## hexagonal CuCaP (No. 189)
DFT-r2SCAN results
density: 4.269 g/cm³
mean nearest-neighbour (NN) spacing: 2.661 Å
cell parameter a: 6.658 Å
c-axis lattice parameter: 4.092 Å
average of the 12 shortest interatomic distances from the Cu site: 2.892 Å

## hexagonal HfTaFe4 (No. 186)
DFT-PBEsol results
DOS near E_F (about ±0.4 eV): 1.089 states/eV per atom
near-E_F spin polarization: -9.43 %
maximum site-projected spin moment: 1.646 μB

## monoclinic Co3Pd (No. 12), spins ferromagnetic
DFT-PBE results
DOS near E_F (about ±0.2 eV): 0.993 states/eV per atom
Fermi velocity averaged over the Fermi surface: 3.046 10⁵ m/s
near-E_F spin polarization: -72.71 %
maximum site-projected spin moment: 1.735 μB

## orthorhombic Fe4Ni (No. 69)
DFT-r2SCAN results
computed band gap E_g: 0.00 eV

## tetragonal LuMgAlC2 (No. 115), on the lattice of LuCdAlC2
DFT-PBE results
electron effective mass m*: 0.29 mₑ

## triclinic Al2Ge4O11 (No. 2), +0.5% uniaxial strain along [010]
r2SCAN+D3(BJ) results
computed band gap E_g: 2.90 eV

## rhombohedral CuAl3 (No. 166)
DFT-PBE results
intraband plasma frequency ω_p (isotropic average): 9.586 eV
ħω_p,ab: 9.516 eV
c-axis Drude plasma frequency: 9.726 eV
orientation-averaged ρλ product: 6.771 10⁻¹⁶ Ω m²
ab-plane ρ × λ: 6.735 10⁻¹⁶ Ω m²
bulk resistivity × MFP, c direction: 6.843 10⁻¹⁶ Ω m²

## Sb3N5 (Cmcm), +1.2% uniaxial strain along [001]
DFT-PBEsol results
cell parameter a: 3.991 Å
lattice constant b: 10.56 Å
c-axis lattice parameter: 10.49 Å
density: 6.536 g/cm³
mean nearest-neighbour (NN) spacing: 2.058 Å
shortest bond length from N to its first coordination sphere: 2.014 Å

## TlCl (Cmcm), +1% biaxial strain in the (100) plane
DFT-PBEsol results
hole effective mass m_h* harmonically averaged over directions: 0.469 mₑ
energy difference ΔE with respect to the unstrained lattice: 0.491 meV/atom
average in-plane stress (σ_xx + σ_yy)/2 (tensile > 0): 0.311 GPa
observed: unstrained TlCl (Pm-3m): hole mass = 0.98 m_e (along perpendicular to [100], polaron mass, X point, perpendicular to 100, cyclotron resonance)

## Mn2FeCo9 (P4/mmm)
SevenNet-0 (machine-learned potential) results
remark: without LO-TO splitting
highest optical phonon frequency at Γ: 225 1/cm

## BiSb3Te6 (R3m), -1.2% uniaxial strain along [1-100]
PBE+D3(BJ) results
mean strain normal to the load axis: 0.397 %

## Ge2SSe (Pmn21)
rev-vdW-DF2 results
maximum distance from S to its first-shell neighbors: 2.494 Å

## BaPbSn2O6 (Amm2)
SevenNet-l3i5 (machine-learned potential) results
remark: without LO-TO splitting
highest optical phonon frequency at Γ: 641 1/cm

## cubic CdTaO3 (No. 221)
SCAN results
formation energy: -2.19 eV/atom

## ferruccite (sodium tetrafluoroborate)
DFT-r2SCAN results
remark: without LO-TO splitting
highest optical phonon frequency at Γ: 1104 1/cm

## orthorhombic HfSnO4 (No. 65)
HSE06@PBE results
computed E_g^dir: 3.892 eV